formula, system, functional, remark, log10 of the uptake rate ratio of Ru(0001) to HfO₂ at 150 °C, log10 of the uptake rate ratio of Ru(0001) to HfO₂ at 250 °C
clean Ru(0001) vs. amorphous HfO₂ with 6.7 OH/nm², "initial uptake of bis(ethylcyclopentadienyl)ruthenium after the inhibitor acetylacetone (enol) (100 Pa; a layer with a one-molecule gap in each cell wherever it stays), precursor at 10 Pa", transition-state theory on rev-vdW-DF2//r2SCAN+rVV10 (no better than guessing on published processes), "this method missed its lab check on sticking probabilities; first steps on ideal surfaces, not a film's selectivity; one patch of a glass that a learned potential made; this approach missed its lab check on selectivity; uptake on HfO2 is rough; uptake on Ru(0001) may be too high", 34.7, 28.1